| Crystal | System | Theory | Remark | Result |
|---|---|---|---|---|
| clean Ir(100) surface after uptake of 13.6 N atoms/nm² | reaction N(g) → N(surface), simulation cell with a 1.18 nm² cross-section parallel to the surface | r²SCAN+rVV10 | this method missed its lab check; a rebuilt layer, which a real surface needn't reach | average reaction energy from zero to this coverage -4.51 eV |
| previously adsorbate-free (110) face of GaAs loaded with 6.7 HBr per square nanometer | reaction HBr(g) → HBr(surface, split or whole), simulation cell with a 1.35 nm² cross-section parallel to the surface | RPBE//r²SCAN+rVV10 | r2SCAN+rVV10 missed its lab check on metals; a rebuilt layer, which a real surface needn't reach | average reaction energy from zero to this coverage -0.59 eV; mean reaction energy between 4.4 nm⁻² and this coverage 0.03 eV |
| initially bare 4H-SiC(11-20), after adsorbing 14.9 S per nm² | reaction S(g) → S(surface), 1.07 nm² cell | rev-vdW-DF2//r²SCAN+rVV10 | r2SCAN+rVV10 missed its lab check on metals; a rebuilt layer, which a real surface needn't reach | average reaction energy from zero to this coverage -3.85 eV |
| AlN(10-10) with 6.5 × 10¹⁴ OH cm⁻² replaced by Br, starting from one OH per top Al and one H per top N | reaction OH(surface) + 1/2 Br2(g) → Br(surface) + 1/2 O2(g) + 1/2 H2(g), simulation cell with a 0.93 nm² cross-section parallel to the surface | RPBE//r²SCAN+rVV10 | not checked against measurements; the starting surface has a lower form | average reaction energy from zero to this coverage 2.17 eV |